First-principles data

We ran r2SCAN on Ga4 N6 Sc1 Y1 (space group P3m1) and found that its static dielectric constant is 12.0.